crystal & space group & system & method & E$_{vac}$ − E$_{VBM}$ [eV] \\
\hline
tetragonal YOF & P4/nmm & (100)-oriented surface, outermost layer a half layer of YOF, subsurface YOF, from the bulk band edges & HSE06 & 6.36 \\
InSbSe$_3$ & Pnma & (001)-oriented surface, outermost layer Se, subsurface Sb, from the bulk band edges & HSE06 & 6.00 \\
Ba$_2$MgB$_2$S$_6$ & C2/m & (100)-oriented surface, outermost layer S, subsurface Ba, from the bulk band edges & HSE06 & 5.08 \\
MgHgSe$_2$ & P3m1 & (10$\bar{1}$0)-oriented surface, outermost layer HgSe, subsurface MgSe, from the bulk band edges & r2SCAN+rVV10 & 6.00 \\
SrSiN$_2$ & P2$_1$/c & (010)-oriented surface, outermost layer Sr, subsurface N, from the bulk band edges & HSE06 & 4.28 \\
CaFe2O4-type SrIn$_2$O$_4$ & - & (101)-oriented surface, outermost layer O (out of InO), subsurface O, In (out of InO) and Sr, from the bulk band edges & HSE06 & 7.52 \\
Ta$_2$VF$_{12}$ & P$\bar{1}$ & (011)-oriented surface, outermost layer F, subsurface F and F, from the bulk band edges & r2SCAN+U+rVV10 & 6.22 \\
Sr$_4$ZrTi$_3$O$_{12}$ & P4/mmm & (001)-oriented surface, outermost layer ZrO$_2$, subsurface SrO, from the bulk band edges & r2SCAN & 5.00 \\